Computed values

* HfMoN$_2$ [P$\bar{6}$m2], (11$\bar{2}$0) in-plane biaxial strain of +1%: DFT-PBEsol volume per atom 10.7 Å3/atom
* Sc$_8$YInN$_{10}$ [P$\bar{1}$]: MACE-MPA-0 (machine-learned potential) volume per atom 12.0 Å3/atom